Computed values

Within PBEsol, Cl substituting for C in Nb2GaC MAX phase (P63/mmc) (1 in 8) is found to have an electronic DOS in a window of about ±0.4 eV centered on the Fermi energy of 0.458 states/eV per atom.